r²SCAN gives CoNi2AuN (space group P2/m) a density of states within about 0.4 eV of the Fermi level of 0.701 states/eV per atom, a spin polarisation near the Fermi level of -50.75 % and a largest spin moment on one atom of 1.823 μB.